At the r2SCAN meta-GGA level, IO₆ScSi [No. 149] (remark: doubtful: two programs disagree under PBEsol) shows a ΔE_f of -1.81 eV per atom.